DFT results

* CuZn₂AlTe₄ (space group I-42m, no. 121): r2SCAN+rVV10 atomic volume 27.6 A^3/atom
* Pa₂Ru₅B₄ (space group Fmmm, no. 69): r2SCAN atomic volume 13.5 A^3/atom
* RbAl₂PS₆ (space group I4cm, no. 108): r2SCAN B0 13 GPa
* MnRuO₄ (space group I4₁md, no. 109): r2SCAN+U (remark: the magnetic order is undecided) magnitude of the spin polarisation P at the Fermi energy 0.0 %
* antiperovskite Lu3InN (space group Pm-3m): PBEsol density ρ 11.02 g/cc, DOS at EF 0.36 per eV per atom
* HfBrCl (space group P21/m): r2SCAN+rVV10 density ρ 6.96 g/cc, E_compound − E_competing phases 87 meV atom⁻¹, atomization energy per atom 4.71 eV atom⁻¹
* Tl₃Hg₃ScO₃ (space group C2/m, no. 12): r2SCAN+rVV10 density ρ 10.43 g/cc, atomization energy per atom 3.46 eV atom⁻¹
* LiCd₂AlS₄ (space group I-42m, no. 121): DD-RSH-CAM with spin-orbit coupling calculated energy band gap 4.26 eV
* Hf5Mn6Fe4 (space group I41/a): r2SCAN density ρ 10.53 g/cc, E_compound − E_competing phases 54 meV atom⁻¹, atomization energy per atom 4.82 eV atom⁻¹, DOS at EF 0.70 per eV per atom
* Li₄CoFe₃O₈ (space group C2/m, no. 12): r2SCAN+U formation energy from the elements -1.82 eV atom⁻¹
* NaMn2AlTe4 (space group I-42m): r2SCAN+rVV10 formation energy from the elements -0.65 eV atom⁻¹
* LuOI (lutetium oxide iodide) (space group R-3m, no. 166): r2SCANh calculated Eg^dir 3.09 eV, calculated band gap in the presence of spin-orbit coupling 2.67 eV, density ρ 7.62 g/cc, E_compound − E_competing phases 77 meV atom⁻¹